DFT results

HSE06 gives monoclinic Ta₅Nb₃Co₈ (Cm) a calculated band gap of 0.00 eV. HSE06 gives orthorhombic Ca₇MgC₁₆ (Fmmm) a calculated band gap of 3.24 eV. r²SCAN predicts that the (110) surface of MnRuCoSi (F-43m) (6.1 Å film) has a calculated band gap of 0.00 eV. HSE06 gives tetragonal W₂Cr₄GeSi (P4/mmm) a calculated band gap of 0.00 eV. HSE12s+SOC gives the (112̄0) face of CaAl2Si2-type BaMg₂As₂ (11.2 Å thin film) a calculated band gap of 1.60 eV. vdW-DF3-opt1 predicts that a (110)-oriented film of Ru₂Rh₂NiAl₅ (ca. 8 Å thick, outermost ruthenium exchanged for platinum) has a calculated band gap of 0.00 eV. PBEsol gives hexagonal Ag₃ZnIn₃ (P6₃/mmc) a calculated band gap of 0.00 eV. N12-SX gives the (001) surface of KCN (Pmmn) (5.3 Å film) a calculated band gap of 6.54 eV. HISS predicts that tetragonal U₂Ir₂Tl (P4/mbm) has a calculated band gap of 0.00 eV. TM predicts that the (010) face of monoclinic Cd₄HgSeTe₄ (Cm) (4.5 Å thin film) has a calculated band gap of 1.94 eV. PBEsol gives rhombohedral Ir₄As₄TeSe₃ (R3) a calculated band gap of 1.00 eV. HSE06 gives a (100)-oriented film of Au₄Ag₅In (ca. 7 Å thick, in the ordered crystal's own setting, outermost Ag sites occupied by Pt) a calculated band gap of 0.00 eV.